Crystal & Case & Method & Remark & Anharmonic wavenumber (Morse estimate) [cm-1] \\
\hline
(101)-oriented alpha-cristobalite SiO$_2$ with 4.9 Q3 Si-OH surface sites per nm² & band of the O-H stretch of OH bonded to Si (mixed with the O-H stretch of weakly hydrogen-bonded OH bonded to Si; the lower in wavenumber of 2 such; one mode per cell) at the reacting site before the step La-O-H* + HfCl4 → La-O-HfCl3* + HCl (earlier: LaCp3 binds at O-H and loses Cp as CpH, then H2O replaces the grafted group's Cp with OH, releasing CpH (twice)), in-plane cell area of 1.6 nm² & r2SCAN+rVV10 & such values missed their lab check in r2SCAN+rVV10; other bonds also changed, which the equation doesn't show; rough for a hydrogen-bonded group & 3572 \\
β-Si$_3$N$_4$(0001) with surface densities of 6.0 nm⁻² for NH$_2$ and 6.0 nm⁻² for NH & band of the free N-H stretch of hydrogen-bonded NH2 bonded to Hf and Si (the higher in wavenumber of 2 such; one mode per cell) at the reacting site before the step N-H* + N-Hf(NH2)3* → (N)2Hf(NH2)2* + NH3 (earlier: HfCl4 binds at N-H and loses Cl as HCl, then NH3 replaces the grafted group's Cl with NH2, releasing HCl (three times)), in-plane cell area of 1.5 nm² & r2SCAN+rVV10 & such values missed their lab check in r2SCAN+rVV10; rough for a hydrogen-bonded group & 3397 \\
(0001)-oriented α-Al$_2$O$_3$ with a hydroxylated surface (15.3 bridging OH sites/nm²) & band of the O-H stretch of hydrogen-bonded OH bonded to two Al (the lower in wavenumber of 2 such; one mode per cell) at the reacting site after the step O-H* + O-HfCl3* → (O)2HfCl2* + HCl (earlier: HfCl4 binds at O-H and loses Cl as HCl), in-plane cell area of 1.4 nm² & r2SCAN+rVV10 & such values missed their lab check in r2SCAN+rVV10; the product may have lower forms; rough for a hydrogen-bonded group & 3387 \\
OH-terminated amorphous InGaZnO$_4$ (6.9 OH nm⁻²) & band of the O-H stretch of weakly hydrogen-bonded OH bonded to two Zn (one mode per cell) at the reacting site after the step O-H* + SiH3(NiPr2) → O-SiH3* + HNiPr2, in-plane cell area of 1.2 nm² & r2SCAN+rVV10 & such values missed their lab check in r2SCAN+rVV10; one small patch, and a learned potential made the glass; the product may have lower forms; rough for a hydrogen-bonded group & 3497 \\